Simulation summary

With PBE+rVV10L, we obtain for CsCl-type MnNi (biaxial ε∥ = +2.4%, (110) plane) (remark: not the ground state) a magnetic moment of 0.00 Bohr magnetons per atom.

With HSE06@PBE, we obtain for GaAl2Sb3 (space group I-4m2) a calculated minimum direct band gap of 1.314 eV.

Calculations on h-boron nitride (space group P6₃/mmc) with DFT-PBEsol yield a calculated band gap of 3.44 eV. In the lab, it shows a band gap of 6.4 eV (hexagonal, approximate).

Calculations on orthorhombic CdGeO₂Br₂ (space group Pmm2) (external pressure of 1.5 GPa) with PBE+D3(BJ) (remark: doubtful) yield a density of states within about 0.2 eV of the Fermi energy of 0.028 states/eV per atom.

With PBE+D3(BJ), we obtain for BrF3 (space group Cmc21) (+1% biaxial strain in the (001) plane, other dimensions held) an average nearest-neighbor distance ⟨dNN⟩ of 1.877 angstrom, a shortest F nearest-neighbour distance of 1.806 angstrom and a longest F–X distance (X = first-shell neighbor) of 2.144 angstrom.

Calculations on tetragonal ordered Ba₀.₅Ca₁.₅AlNbO₆ (space group I4mm) with DFT-PBEsol (remark: doubtful) yield a hole eff. mass (directional harmonic avg.) of 1.364 m_e.

With MACE-MPA-0 (machine-learned potential), we obtain for AuAg2Sn (space group P-6m2) a B0 of 66 GPa.

Calculations on cubic cadmium metal (space group Fm3̄m) with DFT-PBEsol yield a density ρ of 9.004 g/cm3, an average nearest-neighbor distance ⟨dNN⟩ of 3.084 angstrom, a cell length a of 4.361 angstrom and an average of the 12 shortest interatomic distances from the Cd site of 3.084 angstrom. When Cd (hexagonal, P63/mmc) is measured, the density is 8.65 g/cm³ (298 K).

With DFT-PBE, we obtain for tetragonal GeBi₂S₂Te₂ (space group I4̄m2) (remark: without LO-TO splitting) a maximum zone-center phonon frequency (no LO-TO splitting) of 214 cm⁻¹.

With PBE+D3(BJ), we obtain for rocksalt tin monophosphide (uniaxial [001] strain of +4.5%, laterally clamped) a density of states within about 0.2 eV of the Fermi energy of 0.346 states/eV per atom, a mean Fermi velocity ⟨vF⟩ of 12.76 10⁵ m/s, an E(ε) − E(0) of 20.67 meV per atom and a uniaxial normal stress (compression negative) of 6.285 GPa.

Calculations on orthorhombic Ga₂AlB₃N₆ (space group Amm2) with HSE06@PBE yield a calculated band gap of 3.51 eV.

With AM05, we obtain for tetragonal ScCd₄ (space group I4/m) (uniaxial strain ε = -3% along [001]) (remark: doubtful: it includes the strain energy of another functional's geometry) an E(ε) − E(0) of 5.519 meV per atom.